First-principles data

B2GP-PLYP-D3(BJ)//ωB97X-D3(BJ) gives the gas-phase dissociative electron attachment e⁻ + MoBr2 → MoBr⁻ + Br (remark: not checked against measurements) a thermochemical onset at 0 K of 2.16 eV.